tetragonal intermetallic PdCuSn (I4/mmm), neutral tin-on-palladium antisite, supercell size: 30 atoms, reference: pure elements / HSE06 (remark: doubtful: it includes the strain energy of another functional's geometry) / E_form: 1.55 eV